Task: estimate the HSE06 result for C on Si's site next to F on C's site in 4H-SiC (P63mc) (4H polytype, charge 0, spin 1/2, on the hexagonal site of Si and the quasi-cubic site of C, about Cs symmetry, nucleus: F with 1 Si at 1.62 Å, part of the defect, 2.4 Å from the atom with the most spin) (remark: in a test radical the isotropic part was over 25% off the all-electron value).
Answer: principal ¹⁹F hyperfine value (smallest in size) 41.3 MHz, principal ¹⁹F hyperfine value (middle in size) 43.0 MHz, principal ¹⁹F hyperfine value (largest in size) 84.2 MHz and core-polarization part of the isotropic ¹⁹F hyperfine coupling -7.21 MHz